First-principles data

the reaction SiClI* → SiI* + Cl* on Si-terminated PtSi(011) (axes b < a < c)
functional: r2SCAN+rVV10//rev-vdW-DF2
remark: the same calculation in rev-vdW-DF2 missed its lab check
E$_a$ from the adsorbed reactant: 0.27 eV